DFT results

crystal  case  method  remark  a_iso(⁹¹Zr) [MHz]
baddeleyite (ZrO2)  scandium replacing zirconium paired with a hydrogen interstitial, charge -1, spin 1/2, about C1 symmetry, nucleus: Zr with 7 O at 2.13 to 2.26 Å, with the most spin  DD-PBE0 on HSE06 geometries  hardly checked against measurements for such a metal; this charge is never the stable one; much of the isotropic part may be the PAW potential's error; the isotropic part is numerically unsure by about 3 MHz; the orbital term is left out, and may be large; the isotropic part lacks core polarization  73.2